{"compound": "ordered Mg0.5Cd0.5O", "space_group": "#160", "system": "2 GPa", "method": "PBEsol", "remark": "without LO-TO splitting", "highest optical phonon frequency at Γ [cm⁻¹]": 573}
{"compound": "ordered ZnS0.8Te0.2", "space_group": "#156", "system": "-3% [1-100] uniaxial strain, lateral dimensions fixed", "method": "PET-OMAD-S (machine-learned potential)", "remark": "without LO-TO splitting", "highest optical phonon frequency at Γ [cm⁻¹]": 354}
{"compound": "AuGaNi2", "space_group": "#225", "method": "r2SCAN", "remark": "without LO-TO splitting", "highest optical phonon frequency at Γ [cm⁻¹]": 212}
{"compound": "Li3BN2", "space_group": "P42/mnm", "system": "at 15 GPa", "method": "HSE06", "remark": "without LO-TO splitting", "highest optical phonon frequency at Γ [cm⁻¹]": 1838}